compound; symmetry; system; theory; remark; energy of formation [eV]
TaWSSe3; P-3m1; neutral Cu interstitial, 36-atom cell, from the pure elements; PET-MAD-S 1.6 (machine-learned potential); doubtful: it includes the strain energy of another functional's geometry; 0.49